DFT results

Ir4Bi3SbP4 (space group P1) / PBEsol (remark: doubtful: the gap is so narrow that the bands may be inverted) / electron effective mass: 0.29 m_0